DFT results

Compound & Space group & System & Functional & Ionization potential (IP) [eV] \\
\hline
BCdLiO$_{3}$(1 1 0) surface & P$\bar{1}$ & 8.8 Å film & HSEsol & 6.32 \\
NiO$_{6}$RuSr(11$\bar{2}$0) surface & P312 & 5.0 Å film & PBEsol & 6.05 \\